Computed values

3C-SiC, Li replacing Si, 1×10^20 uncharged defects per cm³, each with 3 unpaired electrons by r2SCAN + T-matrix and Boltzmann transport (remark: this method missed its lab check; leaves out scattering by the defect's spin or reorientation; the change in the bonds probably reaches beyond the atoms calculated) -> average phonon-defect scattering rate at 2 THz due to force-constant changes only 0.43 ns⁻¹, average phonon-defect scattering rate at 3 THz due to force-constant changes only 2.7 ns⁻¹, average phonon-defect scattering rate at 4 THz due to force-constant changes only 19 ns⁻¹, average phonon-defect scattering rate at 6 THz due to force-constant changes only 81 ns⁻¹, average phonon-defect scattering rate at 8 THz due to force-constant changes only 120 ns⁻¹, average phonon-defect scattering rate at 12 THz due to force-constant changes only 130 ns⁻¹